Computed values

decomposition of surface-bound SiHOH to OH* and SiH* on Ru/Si-terminated CsCl-type RuSi (110) / harmonic transition-state theory on r²SCAN+rVV10//rev-vdW-DF2 (remark: the same calculation in rev-vdW-DF2 missed its lab check on barriers) / log10 of the forward rate constant in s⁻¹ (200 °C) -2.3 / log10 of the forward rate constant in s⁻¹ (300 °C) 0.2 / log10 of the forward rate constant in s⁻¹ (400 °C) 2.0 / log10 of the backward rate constant in s⁻¹ (300 °C, per site at unit coverages) 8.6
gas-phase dissociative electron attachment e⁻ + TiCl2(OMe)2 → TiCl2(OMe) + OCH3⁻ / PBE0-D3(BJ)//ωB97X-D3(BJ) (remark: not checked against measurements) / thermochemical threshold energy at 0 K 2.45 eV